{"formula": "MnFeNi6", "sg": "P4/mmm", "case": "+3.6% uniaxial strain along [001]", "xc": "MEAM (force field)", "mean atomic volume [Å3/atom]": 11.4}
{"formula": "Pb2TiSnO6", "sg": "Amm2", "case": "+4.5% shear strain between [001] and [010]", "xc": "PBE0", "computed direct gap E_g,dir [eV]": 3.948}
{"formula": "TiVHg", "sg": "I4mm", "xc": "PBEsol", "remark": "doubtful: the cells may be in different spin or electronic states, so their differences needn't come from the stated change", "density of states N(E) averaged over approximately E_F ± 0.2 eV [states/eV per atom]": 1.117, "average Fermi velocity [10⁵ m/s]": 2.464}
{"formula": "Na2SnMoO6", "sg": "R-3", "xc": "PBEsol", "hole effective mass (harmonic mean over directions) [mₑ]": 3.027}
{"formula": "Pb2SSe", "case": "two-dimensional (2D) nanosheet", "xc": "PBE0@PBE", "remark": "doubtful", "ionization energy [eV]": 4.84}
{"formula": "ZrTi2N3", "sg": "I4/mmm", "xc": "PET-OMat-S (machine-learned potential)", "elastic stiffness coefficient c44 [GPa]": 113.8}
{"formula": "hexagonal trisodium phosphide", "sg": "P6_3/mmc", "xc": "HSE03", "computed direct gap E_g,dir [eV]": 0.941}
{"formula": "In4AsPN2", "sg": "P-42m", "xc": "PET-OMAD-S (machine-learned potential)", "elastic stiffness coefficient c44 [GPa]": 37.32, "Poisson's ratio (Voigt–Reuss–Hill average)": 0.308, "hardness (Vickers, empirical estimate) [GPa]": 5.578, "polycrystalline longitudinal sound velocity [km/s]": 4.720, "polycrystalline shear wave velocity [km/s]": 2.487, "θ_D^el [K]": 301.9}
{"formula": "ZrVIrSi2", "sg": "I-4m2", "case": "on the lattice of ZrVCoSi2", "xc": "PBEsol", "computed band gap [eV]": 0.00}
{"formula": "cesium hexaiodohafnate (Cs2HfI6)", "sg": "Fm-3m", "case": "+2% biaxial strain in the (110) plane", "xc": "PET-OMAD-S (machine-learned potential)", "strain-induced change in total energy [meV per atom]": 2.150, "mean in-plane normal stress in the tension-positive convention [GPa]": 0.406}
{"formula": "ZrHfO4", "sg": "P-4m2", "case": "+2% biaxial strain in the (001) plane, other dimensions held", "xc": "PET-OMat-S (machine-learned potential)", "frequency of the lowest Γ-point optical mode (negative values denote imaginary frequencies) [1/cm]": -30.47}
{"formula": "PtCu2Co2", "sg": "R3m", "xc": "PBE", "density of states N(E) averaged over approximately E_F ± 0.2 eV [states/eV per atom]": 0.995, "spin polarization near E_F [%]": -66.80, "maximum local spin moment [Bohr magnetons]": 1.753, "direction-averaged Drude plasma frequency [eV]": 6.079, "Drude plasma frequency for light polarized in the basal plane [eV]": 6.430, "ρ × λ (directional average) [10⁻¹⁶ Ω m²]": 6.948}
{"formula": "MoCoSi4", "sg": "P4/mmm", "xc": "r²SCAN", "ΔH_f [eV/atom]": -0.24}
{"formula": "CdZnSSe", "sg": "Pmm2", "case": "-1.6% biaxial strain in the (001) plane", "xc": "PBE", "hole effective mass (harmonic mean over directions) [mₑ]": 0.236, "strain-induced change in total energy [meV per atom]": 2.716, "mean in-plane normal stress in the tension-positive convention [GPa]": -1.002}
{"formula": "Sc2Ta2Al3", "sg": "P6/mmm", "xc": "PET-OMat-S (machine-learned potential)", "bulk modulus K [GPa]": 108}
{"formula": "Li2CoFeF7", "sg": "Imma", "xc": "PBE+U", "maximum local spin moment [Bohr magnetons]": 4.420}